r2SCAN meta-GGA run on tetragonal Si2W (I4/mmm), interstitial tantalum diffusion finished: magnetic moment of Ta at the transition state = 0.0 Bohr magnetons, relaxation volume ΔV_rel at the transition state = 32.0 Å3, shortest Ta–Si separation in the transition-state geometry = 2.27 angstrom, shortest Ta–W separation in the transition-state geometry = 2.52 angstrom